| Crystal | Symmetry | Case | Method | Remark | Result |
|---|---|---|---|---|---|
| Rh6NiAl5 | Cmmm | (010) surface, 12.6 Å film | DFT-r2SCAN | doubtful: it includes the strain energy of another functional's geometry | surface energy 2.16 J m⁻² |
| Mg3LaAl8 | P3m1 | Ge substituting for Al (site 1 of 4), 12.5% Ge | HISS | - | N(E) within ~0.4 eV of E_F 0.345 states/eV per atom |
| L10 NiPt | P4/mmm | Mo substituting for Pt, 1 in 16 | DFT-r2SCAN | doubtful: two programs disagree under PBEsol | M_tot per cell 16.02 μ_B |
| MgZr3Co2 | P4/mmm | - | EAM (force field) | - | bulk modulus B 113 GPa |